Compound; Symmetry; Functional; Formation energy per atom [eV per atom]
cubic AcAlO3; Pm-3m; r²SCAN; -3.6
rhombohedral Cs4Au7Sn2; R-3m; r²SCAN; -0.4
orthorhombic RbCdScTe3; Cmcm; r2SCAN+rVV10; -1.1
Sr3Ga2O6; R3; r²SCAN; -2.6
orthorhombic YAgAl2; Cmcm; r²SCAN; -0.4
Sr2Pb3O8; P63mc; r²SCAN; -1.6
orthorhombic ZnSnAsP; I212121; r2SCAN+rVV10; -0.3
olivine NaYGeO4; -; r²SCAN; -2.7